formula & space group & functional & atomic volume [Å³/atom] \\
\hline
AgBiAs2S6 & P312 & HSE06 hybrid DFT & 28.3 \\
Li2HPO4 & P21 & r2SCAN meta-GGA & 10.5 \\